Simulation summary

Calculations on Ag2Zr(SeO3)2F2 (space group Cmce, #64) with DFT-r2SCAN yield a density of states effective mass for electrons of 0.93 m_e, an effective density of states in the conduction band at 300 K of 2.3e+19 cm^-3, an energy separation between the two lowest conduction bands of 0.26 eV, a hole effective mass of 2.9 m_e, a hole density-of-states effective mass of 3.0 m_e and a hole effective density of states (Nv) at 300 K of 1.3e+20 cm^-3.
With DFT-r2SCAN, we obtain for Eu2GeO4(CO3) (space group P-1) a density of states effective mass for electrons of 13 m_e, an effective density of states in the conduction band at 300 K of 1.2e+21 cm^-3, a spacing of the two lowest conduction bands in the spin channel of the CBM of 0.00 eV, a spin splitting between the conduction band edges of 3.94 eV, a hole effective mass of 6.8 m_e and a hole density-of-states effective mass of 5.5 m_e.
With DFT-r2SCAN, we obtain for CmVS3 (space group Pnma) a density of states effective mass for electrons of 0.62 m_e, an effective density of states in the conduction band at 300 K of 1.2e+19 cm^-3, a spacing of the two lowest conduction bands in the spin channel of the CBM of 0.13 eV, a spin splitting between the conduction band edges of 0.02 eV, a hole effective mass of 2.2 m_e and a hole density-of-states effective mass of 2.5 m_e.
With DFT-r2SCAN, we obtain for Cu2VO5 (space group Pnnm, #58) a density of states effective mass for electrons of 4.3 m_e, an effective density of states in the conduction band at 300 K of 2.3e+20 cm^-3, a spacing of the two lowest conduction bands in the spin channel of the CBM of 0.00 eV, a hole effective mass of 6.4 m_e, a hole density-of-states effective mass of 7.4 m_e and a hole effective density of states (Nv) at 300 K of 5e+20 cm^-3.
With r2SCAN+rVV10, we obtain for RbK3Cu2As2 (space group Pm, #6) a density of states effective mass for electrons of 0.47 m_e, an effective density of states in the conduction band at 300 K of 8e+18 cm^-3, an energy separation between the two lowest conduction bands of 0.25 eV, a hole effective mass of 3.7 m_e, a hole density-of-states effective mass of 3.8 m_e and a hole effective density of states (Nv) at 300 K of 1.9e+20 cm^-3.
With r2SCAN+rVV10, we obtain for AuInI4 (space group I-4) a density of states effective mass for electrons of 0.37 m_e, an effective density of states in the conduction band at 300 K of 5.7e+18 cm^-3, an energy separation between the two lowest conduction bands of 1.19 eV, a hole effective mass of 1.3 m_e, a hole density-of-states effective mass of 2.7 m_e and a hole effective density of states (Nv) at 300 K of 1.1e+20 cm^-3.
Calculations on Sc(SO4)(OH) (space group C2/c, #15) with DFT-r2SCAN yield a density of states effective mass for electrons of 2.5 m_e, an effective density of states in the conduction band at 300 K of 9.8e+19 cm^-3, an energy separation between the two lowest conduction bands of 0.07 eV, a hole effective mass of 4.7 m_e, a hole density-of-states effective mass of 11 m_e and a hole effective density of states (Nv) at 300 K of 9.4e+20 cm^-3.
With r2SCAN+rVV10, we obtain for Tl3Tm2ScTe6 (space group C2/m) a density of states effective mass for electrons of 3.7 m_e, an effective density of states in the conduction band at 300 K of 1.8e+20 cm^-3, an energy separation between the two lowest conduction bands of 0.11 eV, a hole effective mass of 0.21 m_e, a hole density-of-states effective mass of 0.22 m_e and a hole effective density of states (Nv) at 300 K of 2.5e+18 cm^-3.
Calculations on W3Te2Se4 (space group P-6m2, #187) with r2SCAN+rVV10 yield a density of states effective mass for electrons of 1.9 m_e, an effective density of states in the conduction band at 300 K of 6.4e+19 cm^-3, an energy separation between the two lowest conduction bands of 0.00 eV, a hole effective mass of 0.88 m_e, a hole density-of-states effective mass of 1.7 m_e and a hole effective density of states (Nv) at 300 K of 5.6e+19 cm^-3.
Calculations on Sr3Cu2Cd2P4 (space group P-3m1, #164) with DFT-r2SCAN yield a density of states effective mass for electrons of 1.3 m_e, an effective density of states in the conduction band at 300 K of 3.5e+19 cm^-3, an energy separation between the two lowest conduction bands of 0.20 eV, a hole effective mass of 0.32 m_e, a hole density-of-states effective mass of 0.78 m_e and a hole effective density of states (Nv) at 300 K of 1.7e+19 cm^-3.
Calculations on In2ZrBr6 (space group P4/mnc, #128) with r2SCAN+rVV10 yield a density of states effective mass for electrons of 2.5 m_e, an effective density of states in the conduction band at 300 K of 1e+20 cm^-3, an energy separation between the two lowest conduction bands of 0.00 eV, a hole effective mass of 1.1 m_e, a hole density-of-states effective mass of 1.9 m_e and a hole effective density of states (Nv) at 300 K of 6.8e+19 cm^-3.
With r2SCAN+rVV10, we obtain for BaAg2SnTe3S (space group P1, #1) a density of states effective mass for electrons of 0.36 m_e, an effective density of states in the conduction band at 300 K of 5.5e+18 cm^-3, an energy separation between the two lowest conduction bands of 1.71 eV, a hole effective mass of 0.48 m_e, a hole density-of-states effective mass of 0.54 m_e and a hole effective density of states (Nv) at 300 K of 1e+19 cm^-3.
Calculations on AgBiMo2O8 (space group I-4m2, #119) with DFT-r2SCAN yield a density of states effective mass for electrons of 2.5 m_e, an effective density of states in the conduction band at 300 K of 9.6e+19 cm^-3, an energy separation between the two lowest conduction bands of 0.65 eV, a hole effective mass of 3.7 m_e, a hole density-of-states effective mass of 4.8 m_e and a hole effective density of states (Nv) at 300 K of 2.6e+20 cm^-3.
Calculations on BaAu2SiS4 (space group I222, #23) with r2SCAN+rVV10 yield a density of states effective mass for electrons of 0.34 m_e, an effective density of states in the conduction band at 300 K of 4.9e+18 cm^-3, an energy separation between the two lowest conduction bands of 1.82 eV, a hole effective mass of 0.47 m_e, a hole density-of-states effective mass of 0.58 m_e and a hole effective density of states (Nv) at 300 K of 1.1e+19 cm^-3.
With r2SCAN+rVV10, we obtain for Na2PdBr6 (space group P2_1/c, #14) a density of states effective mass for electrons of 3.3 m_e, an effective density of states in the conduction band at 300 K of 1.5e+20 cm^-3, an energy separation between the two lowest conduction bands of 0.00 eV, a hole effective mass of 4.5 m_e, a hole density-of-states effective mass of 6.7 m_e and a hole effective density of states (Nv) at 300 K of 4.3e+20 cm^-3.
Calculations on Cs3PdF5 (space group P4/mbm, #127) with DFT-r2SCAN yield a density of states effective mass for electrons of 43 m_e, an effective density of states in the conduction band at 300 K of 7.1e+21 cm^-3, an energy separation between the two lowest conduction bands of 0.00 eV, a hole density-of-states effective mass of 45 m_e, a hole effective density of states (Nv) at 300 K of 7.6e+21 cm^-3 and an energy separation between the two highest valence bands of 0.00 eV.
Calculations on Ag2Cr3NbS8 (space group P2/m, #10) with DFT-r2SCAN yield a density of states effective mass for electrons of 4.0 m_e, an effective density of states in the conduction band at 300 K of 2e+20 cm^-3, a spacing of the two lowest conduction bands in the spin channel of the CBM of 0.00 eV, a hole effective mass of 0.44 m_e, a hole density-of-states effective mass of 0.50 m_e and a hole effective density of states (Nv) at 300 K of 8.8e+18 cm^-3.
Calculations on RbMg3CdSb3 (space group Pmm2) with r2SCAN+rVV10 yield a density of states effective mass for electrons of 0.59 m_e, an effective density of states in the conduction band at 300 K of 1.1e+19 cm^-3, an energy separation between the two lowest conduction bands of 0.41 eV, a hole effective mass of 0.68 m_e, a hole density-of-states effective mass of 1.7 m_e and a hole effective density of states (Nv) at 300 K of 5.8e+19 cm^-3.
Calculations on SiO2 (space group Pnnm, #58) with DFT-r2SCAN yield a density of states effective mass for electrons of 0.57 m_e, an effective density of states in the conduction band at 300 K of 1.1e+19 cm^-3, an energy separation between the two lowest conduction bands of 1.81 eV, a hole effective mass of 3.9 m_e, a hole density-of-states effective mass of 6.4 m_e and a hole effective density of states (Nv) at 300 K of 4.1e+20 cm^-3.
With r2SCAN+U, we obtain for CoScF5 (space group C2/c, #15) a density of states effective mass for electrons of 30 m_e, an effective density of states in the conduction band at 300 K of 4e+21 cm^-3, a spacing of the two lowest conduction bands in the spin channel of the CBM of 0.32 eV, a hole density-of-states effective mass of 26 m_e, a hole effective density of states (Nv) at 300 K of 3.3e+21 cm^-3 and a separation of the two highest valence bands in the VBM spin channel of 0.05 eV.
With r2SCAN+U, we obtain for WP2O7 (space group Pa-3, #205) a density of states effective mass for electrons of 2.9 m_e, an effective density of states in the conduction band at 300 K of 1.3e+20 cm^-3, a spacing of the two lowest conduction bands in the spin channel of the CBM of 0.11 eV, a hole effective mass of 4.8 m_e, a hole density-of-states effective mass of 9.2 m_e and a hole effective density of states (Nv) at 300 K of 7.1e+20 cm^-3.
With DFT-r2SCAN, we obtain for Na2HgThS4 (space group P2/m, #10) a density of states effective mass for electrons of 0.36 m_e, an effective density of states in the conduction band at 300 K of 5.3e+18 cm^-3, an energy separation between the two lowest conduction bands of 0.63 eV, a hole effective mass of 1.2 m_e, a hole density-of-states effective mass of 2.5 m_e and a hole effective density of states (Nv) at 300 K of 9.8e+19 cm^-3.
Calculations on Ca3Mn2Si4O14 (space group C2/c, #15) with r2SCAN+U yield a density of states effective mass for electrons of 6.2 m_e, an effective density of states in the conduction band at 300 K of 3.8e+20 cm^-3, a spacing of the two lowest conduction bands in the spin channel of the CBM of 0.00 eV, a spin splitting between the conduction band edges of 1.45 eV, a hole effective mass of 21 m_e and a hole density-of-states effective mass of 11 m_e.
Calculations on La4Cu3MoO12 (space group P2_1/m, #11) with DFT-r2SCAN yield a density of states effective mass for electrons of 4.9 m_e, an effective density of states in the conduction band at 300 K of 2.8e+20 cm^-3, a spacing of the two lowest conduction bands in the spin channel of the CBM of 0.16 eV, a hole effective mass of 11 m_e, a hole density-of-states effective mass of 6.7 m_e and a hole effective density of states (Nv) at 300 K of 4.4e+20 cm^-3.
With r2SCAN+rVV10, we obtain for C6H4O2NBr (space group P-1, #2) a density of states effective mass for electrons of 5.4 m_e, an effective density of states in the conduction band at 300 K of 3.2e+20 cm^-3, an energy separation between the two lowest conduction bands of 0.08 eV, a hole effective mass of 2.9 m_e, a hole density-of-states effective mass of 6.4 m_e and a hole effective density of states (Nv) at 300 K of 4e+20 cm^-3.
Calculations on La2OsO5 (space group I4/m, #87) with DFT-r2SCAN yield a density of states effective mass for electrons of 4.6 m_e, an effective density of states in the conduction band at 300 K of 2.5e+20 cm^-3, a spacing of the two lowest conduction bands in the spin channel of the CBM of 0.31 eV, a hole effective mass of 8.1 m_e, a hole density-of-states effective mass of 10 m_e and a hole effective density of states (Nv) at 300 K of 8.1e+20 cm^-3.
With r2SCAN+rVV10, we obtain for RbCuTe (space group C2/m) a density of states effective mass for electrons of 0.24 m_e, an effective density of states in the conduction band at 300 K of 3e+18 cm^-3, an energy separation between the two lowest conduction bands of 0.07 eV, a hole effective mass of 0.47 m_e, a hole density-of-states effective mass of 1.4 m_e and a hole effective density of states (Nv) at 300 K of 4.1e+19 cm^-3.
With r2SCAN+rVV10, we obtain for Cs3Pb2US6 (space group C2/m, #12) a density of states effective mass for electrons of 2.7 m_e, an effective density of states in the conduction band at 300 K of 1.1e+20 cm^-3, a spacing of the two lowest conduction bands in the spin channel of the CBM of 0.01 eV, a spin splitting between the conduction band edges of 0.27 eV, a hole density-of-states effective mass of 21 m_e and a hole effective density of states (Nv) at 300 K of 2.5e+21 cm^-3.
Calculations on Li4BiRhO6 (space group C2, #5) with DFT-r2SCAN yield a density of states effective mass for electrons of 1.1 m_e, an effective density of states in the conduction band at 300 K of 2.9e+19 cm^-3, an energy separation between the two lowest conduction bands of 1.71 eV, a hole effective mass of 4.6 m_e, a hole density-of-states effective mass of 8.6 m_e and a hole effective density of states (Nv) at 300 K of 6.3e+20 cm^-3.
With DFT-r2SCAN, we obtain for CaBeZr2N4 (space group Cmcm, #63) a density of states effective mass for electrons of 0.43 m_e, an effective density of states in the conduction band at 300 K of 7.1e+18 cm^-3, an energy separation between the two lowest conduction bands of 0.51 eV, a hole effective mass of 0.97 m_e, a hole density-of-states effective mass of 2.6 m_e and a hole effective density of states (Nv) at 300 K of 1e+20 cm^-3.
Calculations on MgSnVF6 (space group P-31c, #163) with r2SCAN+U yield a density of states effective mass for electrons of 0.89 m_e, an effective density of states in the conduction band at 300 K of 2.1e+19 cm^-3, a spacing of the two lowest conduction bands in the spin channel of the CBM of 0.53 eV, a spin splitting between the conduction band edges of 0.14 eV, a hole effective mass of 21 m_e and a hole density-of-states effective mass of 10 m_e.
With DFT-r2SCAN, we obtain for AgNO3 (space group R3c, #161) a density of states effective mass for electrons of 2.0 m_e, an effective density of states in the conduction band at 300 K of 7e+19 cm^-3, an energy separation between the two lowest conduction bands of 0.17 eV, a hole effective mass of 4.8 m_e, a hole density-of-states effective mass of 20 m_e and a hole effective density of states (Nv) at 300 K of 2.2e+21 cm^-3.